According to HSE06+D3, CO$_2$ in R$\bar{3}$c, #167 (1 GPa) has a theoretical smallest direct gap of 8.577 eV and a median energy of the optical transitions of 11.52 eV.
According to GW (G₀W₀@PBEsol), SnPtS$_4$ in P3m1, #156 has a theoretical smallest direct gap of 2.081 eV.